compound & system & method & remark & result \\
\hline
gaseous Pt(C2H4)(CO)2 & name: dicarbonyl(ethylene)platinum & binary-encounter-Bethe (BEB) theory on G0W0 levels//ωB97X-D3(BJ) & not checked against measurements & electron-impact ionization rate coefficient (Maxwellian electrons, kT = 2 eV) 6.4e-16 m³/s; electron-impact ionization rate coefficient (Maxwellian electrons, kT = 3 eV) 4.5e-15 m³/s; electron-impact ionization rate coefficient (Maxwellian electrons, kT = 5 eV) 2.7e-14 m³/s; electron-impact ionization rate coefficient (Maxwellian electrons, kT = 10 eV) 1.3e-13 m³/s \\
gaseous Co(acac)(C4H6) & name: (acetylacetonato)(butadiene)cobalt & binary-encounter-Bethe (BEB) theory on Hartree-Fock orbitals with an ωB97M-V threshold & not checked against measurements; spin-contaminated & electron-impact ionization rate coefficient (Maxwellian electrons, kT = 2 eV) 1e-15 m³/s; electron-impact ionization rate coefficient (Maxwellian electrons, kT = 3 eV) 6.1e-15 m³/s; electron-impact ionization rate coefficient (Maxwellian electrons, kT = 5 eV) 3.3e-14 m³/s; electron-impact ionization rate coefficient (Maxwellian electrons, kT = 10 eV) 1.7e-13 m³/s \\
gaseous C2F3Br & name: bromotrifluoroethylene & binary-encounter-Bethe (BEB) theory on G0W0 levels//ωB97X-D3(BJ) & not checked against measurements & electron-impact ionization rate coefficient (Maxwellian electrons, kT = 2 eV) 1.6e-16 m³/s; electron-impact ionization rate coefficient (Maxwellian electrons, kT = 3 eV) 1.4e-15 m³/s; electron-impact ionization rate coefficient (Maxwellian electrons, kT = 5 eV) 1e-14 m³/s; electron-impact ionization rate coefficient (Maxwellian electrons, kT = 10 eV) 5.9e-14 m³/s \\
gaseous SiH3(NHtBu) & name: (tert-butylamino)silane & binary-encounter-Bethe (BEB) theory on G0W0 levels//ωB97X-D3(BJ) & not checked against measurements & electron-impact ionization rate coefficient (Maxwellian electrons, kT = 2 eV) 3.7e-16 m³/s; electron-impact ionization rate coefficient (Maxwellian electrons, kT = 3 eV) 3.3e-15 m³/s; electron-impact ionization rate coefficient (Maxwellian electrons, kT = 5 eV) 2.3e-14 m³/s; electron-impact ionization rate coefficient (Maxwellian electrons, kT = 10 eV) 1.3e-13 m³/s \\
gaseous Mo(NtBu)2Cl & name: bis(tert-butylimido)chloromolybdenum & binary-encounter-Bethe (BEB) theory on G0W0 levels//ωB97X-D3(BJ) & not checked against measurements & electron-impact ionization rate coefficient (Maxwellian electrons, kT = 2 eV) 1e-15 m³/s; electron-impact ionization rate coefficient (Maxwellian electrons, kT = 3 eV) 7.8e-15 m³/s; electron-impact ionization rate coefficient (Maxwellian electrons, kT = 5 eV) 5e-14 m³/s; electron-impact ionization rate coefficient (Maxwellian electrons, kT = 10 eV) 2.6e-13 m³/s \\
gaseous Mo(CO)2(N2) & name: dicarbonyl(dinitrogen)molybdenum & binary-encounter-Bethe (BEB) theory on G0W0 levels//ωB97X-D3(BJ) & not checked against measurements & electron-impact ionization rate coefficient (Maxwellian electrons, kT = 2 eV) 1.3e-15 m³/s; electron-impact ionization rate coefficient (Maxwellian electrons, kT = 3 eV) 6.7e-15 m³/s; electron-impact ionization rate coefficient (Maxwellian electrons, kT = 5 eV) 3.1e-14 m³/s; electron-impact ionization rate coefficient (Maxwellian electrons, kT = 10 eV) 1.3e-13 m³/s \\
gaseous ScCl2(OMe) & name: dichloro(methoxo)scandium & binary-encounter-Bethe (BEB) theory on G0W0 levels//ωB97X-D3(BJ) & not checked against measurements & electron-impact ionization rate coefficient (Maxwellian electrons, kT = 2 eV) 3e-16 m³/s; electron-impact ionization rate coefficient (Maxwellian electrons, kT = 3 eV) 2.9e-15 m³/s; electron-impact ionization rate coefficient (Maxwellian electrons, kT = 5 eV) 2e-14 m³/s; electron-impact ionization rate coefficient (Maxwellian electrons, kT = 10 eV) 1.1e-13 m³/s \\
gaseous IrF5 & name: iridium pentafluoride & binary-encounter-Bethe (BEB) theory on G0W0 levels//ωB97X-D3(BJ) & not checked against measurements & electron-impact ionization rate coefficient (Maxwellian electrons, kT = 2 eV) 4e-17 m³/s; electron-impact ionization rate coefficient (Maxwellian electrons, kT = 3 eV) 5.8e-16 m³/s; electron-impact ionization rate coefficient (Maxwellian electrons, kT = 5 eV) 6.1e-15 m³/s; electron-impact ionization rate coefficient (Maxwellian electrons, kT = 10 eV) 4.7e-14 m³/s \\
gaseous BeF2 & name: beryllium difluoride & binary-encounter-Bethe (BEB) theory on G0W0 levels//ωB97X-D3(BJ) & not checked against measurements & electron-impact ionization rate coefficient (Maxwellian electrons, kT = 2 eV) 8.2e-18 m³/s; electron-impact ionization rate coefficient (Maxwellian electrons, kT = 3 eV) 1.6e-16 m³/s; electron-impact ionization rate coefficient (Maxwellian electrons, kT = 5 eV) 2e-15 m³/s; electron-impact ionization rate coefficient (Maxwellian electrons, kT = 10 eV) 1.6e-14 m³/s \\
gaseous TeHBr & name: bromohydridotellurium & binary-encounter-Bethe (BEB) theory on G0W0 levels//ωB97X-D3(BJ) & not checked against measurements & electron-impact ionization rate coefficient (Maxwellian electrons, kT = 2 eV) 6.4e-16 m³/s; electron-impact ionization rate coefficient (Maxwellian electrons, kT = 3 eV) 4.2e-15 m³/s; electron-impact ionization rate coefficient (Maxwellian electrons, kT = 5 eV) 2.2e-14 m³/s; electron-impact ionization rate coefficient (Maxwellian electrons, kT = 10 eV) 9.4e-14 m³/s \\
gaseous Cu(nacnac)(PF3) & name: (N,N'-dimethyl-2,4-pentanediiminato)(trifluorophosphine)copper & binary-encounter-Bethe (BEB) theory on G0W0 levels//ωB97X-D3(BJ) & not checked against measurements & electron-impact ionization rate coefficient (Maxwellian electrons, kT = 2 eV) 1.3e-15 m³/s; electron-impact ionization rate coefficient (Maxwellian electrons, kT = 3 eV) 7.8e-15 m³/s; electron-impact ionization rate coefficient (Maxwellian electrons, kT = 5 eV) 4.3e-14 m³/s; electron-impact ionization rate coefficient (Maxwellian electrons, kT = 10 eV) 2.1e-13 m³/s \\
gaseous TiCp(OH)2 & name: (cyclopentadienyl)dihydroxotitanium & binary-encounter-Bethe (BEB) theory on Hartree-Fock orbitals with an ωB97M-V threshold & not checked against measurements & electron-impact ionization rate coefficient (Maxwellian electrons, kT = 2 eV) 6e-16 m³/s; electron-impact ionization rate coefficient (Maxwellian electrons, kT = 3 eV) 4e-15 m³/s; electron-impact ionization rate coefficient (Maxwellian electrons, kT = 5 eV) 2.3e-14 m³/s \\
gaseous TiCl3(Me-amd) & name: trichloro(N,N'-dimethylacetamidinato)titanium & binary-encounter-Bethe (BEB) theory on Hartree-Fock orbitals with an ωB97M-V threshold & not checked against measurements & electron-impact ionization rate coefficient (Maxwellian electrons, kT = 2 eV) 4.8e-16 m³/s; electron-impact ionization rate coefficient (Maxwellian electrons, kT = 3 eV) 4.2e-15 m³/s; electron-impact ionization rate coefficient (Maxwellian electrons, kT = 5 eV) 2.9e-14 m³/s; electron-impact ionization rate coefficient (Maxwellian electrons, kT = 10 eV) 1.6e-13 m³/s \\
gaseous AsO(OH)2 & name: dihydroxooxoarsenic & binary-encounter-Bethe (BEB) theory on G0W0 levels//ωB97X-D3(BJ) & not checked against measurements & electron-impact ionization rate coefficient (Maxwellian electrons, kT = 2 eV) 1.1e-16 m³/s; electron-impact ionization rate coefficient (Maxwellian electrons, kT = 3 eV) 1.1e-15 m³/s; electron-impact ionization rate coefficient (Maxwellian electrons, kT = 5 eV) 8.7e-15 m³/s; electron-impact ionization rate coefficient (Maxwellian electrons, kT = 10 eV) 5.1e-14 m³/s \\
gaseous Zr(OH)2 & name: dihydroxozirconium & binary-encounter-Bethe (BEB) theory on G0W0 levels//ωB97X-D3(BJ) & not checked against measurements; a ground state's spin is unsure & electron-impact ionization rate coefficient (Maxwellian electrons, kT = 2 eV) 1.6e-15 m³/s; electron-impact ionization rate coefficient (Maxwellian electrons, kT = 3 eV) 7e-15 m³/s; electron-impact ionization rate coefficient (Maxwellian electrons, kT = 5 eV) 2.7e-14 m³/s; electron-impact ionization rate coefficient (Maxwellian electrons, kT = 10 eV) 9.5e-14 m³/s \\
gaseous Ti(NMe2)2 & name: bis(dimethylamido)titanium & binary-encounter-Bethe (BEB) theory on G0W0 levels//ωB97X-D3(BJ) & not checked against measurements & electron-impact ionization rate coefficient (Maxwellian electrons, kT = 2 eV) 1.9e-15 m³/s; electron-impact ionization rate coefficient (Maxwellian electrons, kT = 3 eV) 9.3e-15 m³/s; electron-impact ionization rate coefficient (Maxwellian electrons, kT = 5 eV) 4.3e-14 m³/s; electron-impact ionization rate coefficient (Maxwellian electrons, kT = 10 eV) 1.8e-13 m³/s \\
gaseous AlH(nPr) & name: hydrido(propyl)aluminium & binary-encounter-Bethe (BEB) theory on G0W0 levels//ωB97X-D3(BJ) & not checked against measurements & electron-impact ionization rate coefficient (Maxwellian electrons, kT = 2 eV) 7.4e-16 m³/s; electron-impact ionization rate coefficient (Maxwellian electrons, kT = 3 eV) 4.4e-15 m³/s; electron-impact ionization rate coefficient (Maxwellian electrons, kT = 5 eV) 2.3e-14 m³/s; electron-impact ionization rate coefficient (Maxwellian electrons, kT = 10 eV) 1.1e-13 m³/s \\
gaseous InMe(CF3) & name: methyl(trifluoromethyl)indium & binary-encounter-Bethe (BEB) theory on G0W0 levels//ωB97X-D3(BJ) & not checked against measurements & electron-impact ionization rate coefficient (Maxwellian electrons, kT = 2 eV) 3.6e-16 m³/s; electron-impact ionization rate coefficient (Maxwellian electrons, kT = 3 eV) 2.4e-15 m³/s; electron-impact ionization rate coefficient (Maxwellian electrons, kT = 5 eV) 1.4e-14 m³/s; electron-impact ionization rate coefficient (Maxwellian electrons, kT = 10 eV) 7.4e-14 m³/s \\
gaseous RhHCl2 & name: dichlorohydridorhodium & binary-encounter-Bethe (BEB) theory on G0W0 levels//ωB97X-D3(BJ) & not checked against measurements; a ground state's spin is unsure & electron-impact ionization rate coefficient (Maxwellian electrons, kT = 2 eV) 2.8e-16 m³/s; electron-impact ionization rate coefficient (Maxwellian electrons, kT = 3 eV) 2.6e-15 m³/s; electron-impact ionization rate coefficient (Maxwellian electrons, kT = 5 eV) 1.8e-14 m³/s; electron-impact ionization rate coefficient (Maxwellian electrons, kT = 10 eV) 9.2e-14 m³/s \\
gaseous MgCp(NHMe) & name: (cyclopentadienyl)(methylamido)magnesium & binary-encounter-Bethe (BEB) theory on G0W0 levels//ωB97X-D3(BJ) & not checked against measurements & electron-impact ionization rate coefficient (Maxwellian electrons, kT = 2 eV) 1.1e-15 m³/s; electron-impact ionization rate coefficient (Maxwellian electrons, kT = 3 eV) 6.6e-15 m³/s; electron-impact ionization rate coefficient (Maxwellian electrons, kT = 5 eV) 3.5e-14 m³/s; electron-impact ionization rate coefficient (Maxwellian electrons, kT = 10 eV) 1.6e-13 m³/s \\
gaseous CBrI3 & name: bromotriiodomethane & binary-encounter-Bethe (BEB) theory on G0W0 levels//ωB97X-D3(BJ) & not checked against measurements & electron-impact ionization rate coefficient (Maxwellian electrons, kT = 2 eV) 1.2e-15 m³/s; electron-impact ionization rate coefficient (Maxwellian electrons, kT = 3 eV) 8.7e-15 m³/s; electron-impact ionization rate coefficient (Maxwellian electrons, kT = 5 eV) 4.8e-14 m³/s; electron-impact ionization rate coefficient (Maxwellian electrons, kT = 10 eV) 2e-13 m³/s \\
gaseous NbCl5(CO) & name: carbonylpentachloroniobium & binary-encounter-Bethe (BEB) theory on G0W0 levels//ωB97X-D3(BJ) & not checked against measurements & electron-impact ionization rate coefficient (Maxwellian electrons, kT = 2 eV) 4.3e-16 m³/s; electron-impact ionization rate coefficient (Maxwellian electrons, kT = 3 eV) 4.2e-15 m³/s; electron-impact ionization rate coefficient (Maxwellian electrons, kT = 5 eV) 3.1e-14 m³/s; electron-impact ionization rate coefficient (Maxwellian electrons, kT = 10 eV) 1.7e-13 m³/s \\
gaseous VO(NH2)3 & name: triamidooxovanadium & binary-encounter-Bethe (BEB) theory on G0W0 levels//ωB97X-D3(BJ) & not checked against measurements & electron-impact ionization rate coefficient (Maxwellian electrons, kT = 2 eV) 4.1e-16 m³/s; electron-impact ionization rate coefficient (Maxwellian electrons, kT = 3 eV) 3.1e-15 m³/s; electron-impact ionization rate coefficient (Maxwellian electrons, kT = 5 eV) 1.9e-14 m³/s; electron-impact ionization rate coefficient (Maxwellian electrons, kT = 10 eV) 9.7e-14 m³/s \\
gaseous TaH2 & name: tantalum dihydride & binary-encounter-Bethe (BEB) theory on G0W0 levels//ωB97X-D3(BJ) & not checked against measurements; a ground state's spin is unsure & electron-impact ionization rate coefficient (Maxwellian electrons, kT = 2 eV) 9.9e-16 m³/s; electron-impact ionization rate coefficient (Maxwellian electrons, kT = 3 eV) 5.2e-15 m³/s; electron-impact ionization rate coefficient (Maxwellian electrons, kT = 5 eV) 2.3e-14 m³/s; electron-impact ionization rate coefficient (Maxwellian electrons, kT = 10 eV) 8.3e-14 m³/s \\